First-principles data

Task: estimate the DFT-r2SCAN result for substitutional Al on the Ni site at the coincidence-site-lattice interface between Si-terminated NiSi2(111) and Ti-terminated TiN(111) (solute at its lowest-energy site, one per 0.88 nm², with TiN strained -2.8% and -2.8% to fit a 7:12 surface-cell match at 10.9° rotation) (remark: an idealized interface, with no sites tried inside the TiN).
Answer: smallest Al-Si spacing around the Al solute 2.45 angstrom, smallest Al-Ti spacing around the Al solute 2.73 angstrom, q_Bader of the Al solute 1.55 e, on-site moment of the Al solute by Hirshfeld population analysis 0.00 μ_B and Voronoi volume of the Al solute 15.5 Å^3